Stillinger-Weber (force field) gives ordered Zn₀.₂₅Hg₀.₇₅S₀.₇₅Se₀.₂₅ [R3m] a lowest ω_opt(Γ) (< 0 if imaginary) of 37.84 1/cm.
r²SCAN+rVV10 predicts that TiPt₅P [P4/mmm] (fixed ScPt₅P cell) has a N(E) within ~0.2 eV of E_F of 0.566 states/eV per atom.